[transition-state theory on rev-vdW-DF2//r2SCAN+rVV10 (no better than guessing on published processes)] bare molybdenum(110) versus amorphous SiO2, OH coverage 4.1 nm⁻², initial uptake of MoO2Cl2 after the inhibitor bis(dimethylamino)dimethylsilane (100 Pa; a full layer wherever it stays), precursor at 10 Pa (remark: this method missed its lab check on sticking probabilities; first steps on ideal surfaces, not a film's selectivity; one patch of a glass that a learned potential made; the slab has a lower form; this approach missed its lab check on selectivity; uptake on Mo(110) is rough): log10 of the uptake rate on Mo(110) over that on SiO2 (250 °C) = 6.5